Calculated properties

| formula | system | method | remark | result |
|---|---|---|---|---|
| the gas-phase reaction GaH(NMe2)2 → GaH(NMe2) + NMe2 | - | ωB97M(2)//PBE0-D3(BJ) | not checked against measurements | bond dissociation enthalpy at 298 K 320.7 kJ/mol |
| gas-phase reaction AlMe2(NEtMe) → AlMe(NEtMe) + Me | - | PBE0-D3(BJ) | not checked against measurements | bond dissociation enthalpy at 298 K 335.2 kJ/mol; reaction entropy at 298 K and 1 bar 152 J/(mol K) |
| gas-phase reaction IrF2 → IrF + F | - | r²SCAN-D4//PBE0-D3(BJ) | not checked against measurements; spin-orbit coupling is treated only roughly | bond dissociation enthalpy at 298 K 504.1 kJ/mol |
| gas-phase reaction SbH2(SH) → SbH2 + SH | - | CCSD(T)//PBE0-D3(BJ) | not checked against measurements | bond dissociation enthalpy at 298 K 243.4 kJ/mol |
| gas-phase reaction CH3Br → CH3 + Br | - | ωB97M-V//PBE0-D3(BJ) | - | bond dissociation enthalpy at 298 K 285.4 kJ/mol; Gibbs energy of reaction at 298 K and 1 bar 248 kJ/mol; Gibbs energy of reaction at 500 K and 1 bar 222 kJ/mol; Gibbs energy of reaction at 700 K and 1 bar 196 kJ/mol |
| gas-phase reaction Cu(nacnac) → Cu + nacnac | nacnac: N,N'-dimethyl-2,4-pentanediiminato | r²SCAN-D4//PBE0-D3(BJ) | not checked against measurements | bond dissociation enthalpy at 298 K 364.0 kJ/mol |
| gas-phase reaction SiMe3(OiPr) → SiMe2(OiPr) + Me | - | ωB97M(2)//PBE0-D3(BJ) | - | bond dissociation enthalpy at 298 K 396.1 kJ/mol |
| gas-phase reaction WBr → W + Br | - | CCSD(T)//PBE0-D3(BJ) | a ground state's spin is unsure | bond dissociation enthalpy at 298 K 342.6 kJ/mol |
| gas-phase reaction Cu(thd)2 → Cu(thd) + thd | thd: 2,2,6,6-tetramethyl-3,5-heptanedionato | r²SCAN-D4//PBE0-D3(BJ) | not checked against measurements | bond dissociation enthalpy at 298 K 349.1 kJ/mol |
| the gas-phase reaction Co(triaz)3 → Co(triaz)2 + triaz | triaz: 1,3-diisopropyltriazenido | ωB97M(2)//PBE0-D3(BJ) | not checked against measurements; the functionals disagree widely; far from the other functionals; a ground state's spin is unsure | bond dissociation enthalpy at 298 K 295.8 kJ/mol |
| gas-phase reaction ZnH(SMe) → ZnH + SMe | - | ωB97M(2)//PBE0-D3(BJ) | not checked against measurements | bond dissociation enthalpy at 298 K 331.0 kJ/mol |
| gas-phase reaction In(NMe2)2(OiPr) → In(NMe2)2 + OiPr | - | r²SCAN-D4//PBE0-D3(BJ) | not checked against measurements | bond dissociation enthalpy at 298 K 262.8 kJ/mol |
| the gas-phase reaction GeCl3(StBu) → GeCl3 + StBu | - | r²SCAN-D4//PBE0-D3(BJ) | not checked against measurements | bond dissociation enthalpy at 298 K 282.5 kJ/mol |
| gas-phase reaction BH2Ph → BH2 + Ph | - | CCSD(T)//PBE0-D3(BJ) | not checked against measurements | bond dissociation enthalpy at 298 K 499.5 kJ/mol |
| gas-phase reaction SiMe3(OiPr) → SiMe3 + OiPr | - | CCSD(T)//PBE0-D3(BJ) | not checked against measurements | bond dissociation enthalpy at 298 K 503.0 kJ/mol |
| the gas-phase reaction TiCp(NEt2)3 → TiCp(NEt2)2 + NEt2 | - | r²SCAN-D4//PBE0-D3(BJ) | not checked against measurements | bond dissociation enthalpy at 298 K 256.3 kJ/mol |
| the gas-phase reaction RuCpH(CO)2 → RuCpH(CO) + CO | - | CCSD(T)//PBE0-D3(BJ) | - | bond dissociation enthalpy at 298 K 240.8 kJ/mol |
| the gas-phase reaction MoO2F2 → MoOF2 + O | - | r²SCAN-D4//PBE0-D3(BJ) | not checked against measurements | bond dissociation enthalpy at 298 K 652.1 kJ/mol |
| gas-phase reaction BiH2(NHtBu) → BiH2 + NHtBu | - | r²SCAN-D4//PBE0-D3(BJ) | not checked against measurements | bond dissociation enthalpy at 298 K 171.7 kJ/mol |
| gas-phase reaction CdH → Cd + H | - | ωB97M(2)//PBE0-D3(BJ) | - | bond dissociation enthalpy at 298 K 77.3 kJ/mol |
| gas-phase reaction Ti(OMe)3(OtBu) → Ti(OMe)2(OtBu) + OMe | - | CCSD(T)//PBE0-D3(BJ) | not checked against measurements | bond dissociation enthalpy at 298 K 400.1 kJ/mol |
| gas-phase reaction NbOF3 → NbOF2 + F | - | r²SCAN-D4//PBE0-D3(BJ) | not checked against measurements | bond dissociation enthalpy at 298 K 612.4 kJ/mol |
| gas-phase reaction PH2(OH) → PH2 + OH | - | PBE0-D3(BJ) | not checked against measurements | bond dissociation enthalpy at 298 K 359.8 kJ/mol; reaction entropy at 298 K and 1 bar 145 J/(mol K) |
| the gas-phase reaction HfF4(C2H4) → HfF4 + C2H4 | - | r²SCAN-D4//PBE0-D3(BJ) | not checked against measurements | bond dissociation enthalpy at 298 K 32.3 kJ/mol |